Relaxed structures from a DFT study of the gas-phase ligand exchange RhF6 + In(CH3)3 → Rh(CH3)F5 + In(CH3)2F

They can include metastable forms and fragments. Learned potentials proposed many of the starting structures.

The products' complex (3 C, 6 F, 9 H, 1 In and 1 Rh atoms, quartet), relaxed in ωB97X-D3(BJ):
20
pbc="F F F"
Rh 1.136 -0.609 -1.463
F 0.244 1.187 -0.579
F 1.407 0.006 -3.185
F 1.159 1.009 2.468
F 0.805 -1.236 0.358
F 2.784 -0.092 -0.944
F -0.545 -1.169 -1.865
In -0.31 0.489 1.299
C 1.873 -2.389 -2.078
H 2.874 -2.161 -2.461
H 1.87 -3.019 -1.18
H 1.184 -2.724 -2.86
C -1.11 3.031 1.58
H -2.108 2.944 2.018
H -0.252 3.215 2.233
H -1.011 3.215 0.506
C -2.251 -0.316 1.518
H -2.674 -0.055 2.496
H -2.188 -1.409 1.42
H -2.889 0.083 0.718

The reactants' complex (3 C, 6 F, 9 H, 1 In and 1 Rh atoms, quartet), relaxed in ωB97X-D3(BJ):
20
pbc="F F F"
Rh 1.483 -1.483 -1.667
F 1.479 0.302 -0.693
F 2.019 -0.706 -3.224
F 3.254 -1.871 -1.218
F -0.512 -0.916 -1.868
F 1.266 -3.159 -2.331
F 0.761 -1.979 0.155
In -0.42 -0.195 0.108
C -2.242 -0.194 1.216
H -2.214 -1.063 1.887
H -2.339 0.736 1.79
H -3.063 -0.292 0.492
C -0.869 2.137 -0.901
H -0.774 1.698 -1.9
H -1.863 2.407 -0.533
H 0.006 2.637 -0.475
C 0.942 0.466 2.22
H 0.221 0.389 3.038
H 1.617 -0.374 2.023
H 1.248 1.46 1.881

The reactants' complex (3 C, 6 F, 9 H, 1 In and 1 Rh atoms, quartet), relaxed in ωB97X-D3(BJ):
20
pbc="F F F"
Rh -2.621 0.312 -0.535
F -1.074 -0.235 -1.82
F -3.807 0.781 0.83
F -1.047 1.298 0.292
F -3.117 1.772 -1.503
F -3.847 -0.831 -1.236
F -1.721 -1.132 0.555
In 0.167 -0.395 -0.132
C 1.751 -1.823 -0.229
H 1.474 -2.664 0.422
H 1.822 -2.151 -1.275
H 2.694 -1.369 0.101
C 0.691 0.097 2.348
H 1.502 -0.588 2.606
H -0.339 -0.178 2.602
H 0.918 1.16 2.221
C 1.594 1.415 -1.262
H 1.753 0.876 -2.201
H 0.769 2.132 -1.208
H 2.438 1.523 -0.576

The products' complex (3 C, 6 F, 9 H, 1 In and 1 Rh atoms, quartet), relaxed in ωB97X-D3(BJ):
20
pbc="F F F"
Rh -1.572 0.233 -1.127
F -0.481 -1.259 0.052
F -3.247 -0.546 -1.12
F -1.91 1.116 0.426
F 0.206 1.043 -1.085
F -1.121 -0.591 -2.666
F 2.483 -1.072 -1.096
In 1.356 -0.319 0.304
C 1.886 -2.589 1.626
H 2.391 -2.25 2.534
H 0.825 -2.851 1.671
H 2.483 -2.928 0.775
C 1.618 0.92 1.994
H 1.462 1.964 1.687
H 0.867 0.649 2.749
H 2.626 0.803 2.412
C -2.381 1.762 -2.175
H -1.534 2.414 -2.418
H -3.111 2.212 -1.494
H -2.847 1.289 -3.047

The reactants' complex (3 C, 6 F, 9 H, 1 In and 1 Rh atoms, quartet), relaxed in ωB97X-D3(BJ):
20
pbc="F F F"
Rh -2.286 -0.718 1.198
F -0.78 0.643 1.318
F -3.553 0.571 1.42
F -3.433 -2.097 0.914
F -2.285 -1.075 3.032
F -1.959 -0.297 -0.816
F -0.648 -1.845 0.835
In 0.103 -0.257 -0.388
C 0.019 2.224 -1.096
H 0.48 2.639 -0.195
H 0.578 2.255 -2.035
H -1.073 2.155 -1.13
C 2.063 -0.193 1.321
H 1.51 -0.901 1.947
H 1.991 0.871 1.566
H 2.929 -0.546 0.757
C 1.431 -0.786 -1.968
H 0.858 -0.741 -2.904
H 2.281 -0.092 -2
H 1.775 -1.811 -1.776

The reactants' complex (3 C, 6 F, 9 H, 1 In and 1 Rh atoms, quartet), relaxed in ωB97X-D3(BJ):
20
pbc="F F F"
Rh -0.085 0.201 -2.508
F 0.689 -0.762 -3.9
F -0.868 1.166 -0.758
F 1.483 1.194 -2.272
F -0.842 1.372 -3.668
F -1.554 -0.968 -2.474
F 0.705 -1.039 -1.001
In -0.016 -0.044 0.623
C -2.117 -1.509 0.476
H -2.096 -1.396 -0.619
H -1.733 -2.429 0.928
H -2.806 -0.898 1.068
C 0.126 -0.214 2.735
H 1.099 -0.659 2.981
H -0.689 -0.85 3.104
H 0.05 0.793 3.168
C 2.092 1.459 0.553
H 2.642 0.737 -0.059
H 1.563 2.254 0.019
H 2.357 1.592 1.605
